Boltzmann equation in PET-MAD, on a structure that the potential relaxed and DFT didn't gives Al2SiO5 (P-1) (temperature: 600) an off-diagonal fraction κ_OD/κ_L at 600 K (phonon Boltzmann transport, MLFF) of 14.50 %, a four-phonon scattering fraction for heat-carrying phonons at 600 K (BTE, MLIP) of 4.1 %, a phonon MFP at 50% of cumulative κ_L at 600 K from the Boltzmann transport equation with an MLIP of 23.3 nm, an aa component of the lattice thermal conductivity tensor at 600 K (phonon Boltzmann equation, ML interatomic potential) of 9.10 W m-1 K-1, a b-axis lattice thermal conductivity at 600 K (machine-learned interatomic potential, phonon BTE) of 10.24 W m-1 K-1 and a κ_L along c at 600 K (MLIP-BTE) of 10.20 W m-1 K-1. Boltzmann equation in PET-MAD, on a structure that the potential relaxed and DFT didn't gives BaAlAcO4 (P2_12_12_1) (temperature: 600) an off-diagonal fraction κ_OD/κ_L at 600 K (phonon Boltzmann transport, MLFF) of 42.41 %, a four-phonon scattering fraction for heat-carrying phonons at 600 K (BTE, MLIP) of 8.6 %, a phonon MFP at 50% of cumulative κ_L at 600 K from the Boltzmann transport equation with an MLIP of 8.7 nm, an aa component of the lattice thermal conductivity tensor at 600 K (phonon Boltzmann equation, ML interatomic potential) of 1.31 W m-1 K-1, a b-axis lattice thermal conductivity at 600 K (machine-learned interatomic potential, phonon BTE) of 1.20 W m-1 K-1 and a κ_L along c at 600 K (MLIP-BTE) of 1.10 W m-1 K-1.